r²SCAN + spin-orbit coupling gives electrons in ErAgPb (space group P-62m) (remark: The undoped crystal's own electrons and holes change the coefficient by 10 μV/K or more up to 10²⁰ per cm³ at 300 K, up to 10²¹ at 600 K and up to 10²¹ at 900 K, and the second set's often at heavier doping and lower temperature too. Those values hang on the overlap, and on giving electrons and holes the same relaxation time. r2SCAN can close a real gap. In the DFT code and without spin-orbit coupling, HSE06 gives these bands no gap) a 300 K Seebeck coefficient when doped to 1e+18 carriers per cubic centimeter of -14 μV K⁻¹, a 300 K Seebeck coefficient when doped to 1e+19 carriers per cubic centimeter of -14 μV K⁻¹, a 300 K Seebeck coefficient when doped to 1e+20 carriers per cubic centimeter of -14 μV K⁻¹ and a 300 K Seebeck coefficient when doped to 1e+21 carriers per cubic centimeter of -9 μV K⁻¹.